Calculated properties

Formula, Space group, System, Theory, Remark, Result, observed
Mg3Zn3S5Se, P3m1, -, GGA-PBEsol, -, a 3.919 Å; c 19.30 Å, -
rhombohedral GeBi₂Se₄, No. 160, "Li atom occupying a Ge lattice site, 1/4 substitution", r2SCANh, -, theoretical largest gap near EF 0.383 eV; theoretical E_LUMO − E_HOMO 0.000 eV, -
(1 1 0)-oriented tetragonal RhTaO₄ surface, No. 109, thickness t = 9.5 Å, r²SCAN, -, surface energy 1.6 J/m^2, -
FeB-type HfSi, Pnma, "(100) surface, 13.6 Å film", LDA, -, vacuum work function 2.7 eV, -
24H-CdI₂, No. 156, "freestanding sheet, 2-layer", r2SCAN+D3(BJ), -, average nearest-neighbour interatomic distance 3.002 Å; separation of the outermost nuclei along the surface normal 10.40 Å; average layer spacing d_avg 6.945 Å, -
tetragonal Ba₂TiSnO₆, No. 123, -, GGA-PBE, -, V/N 14 A^3/atom, -
monoclinic WSSe, No. 6, "neutral vacant Se site (site 2 of 4), 24-atom cell, chemical potentials of the pure elements", r2SCAN+D3(BJ), -, ΔEf 3.3 eV, -
InAlO3, R3m, "neutral In interstitial, 35-atom cell, from the pure elements", RPBE, doubtful: it includes the strain energy of another functional's geometry, ΔEf 6.3 eV, -
monoclinic HfTiV₂O₈, No. 8, -, r²SCAN, -, net magnetic moment μ 0.2 μ_B/atom, -
(1 0 0)-oriented orthorhombic IrSbTe surface, No. 29, thickness t = 9.6 Å, r²SCAN, doubtful: it includes the strain energy of another functional's geometry, surface energy 1.1 J/m^2, -
orthorhombic H₂CrO₂, No. 36, -, rVV10, not the ground state, net magnetic moment μ 0.8 μ_B/atom, -
(101̄0)-oriented delta′-NbN surface, No. 194, thickness t = 10.2 Å, GGA-PBEsol, -, vacuum work function 3.8 eV, NbN (phase not stated): work function 3.92 eV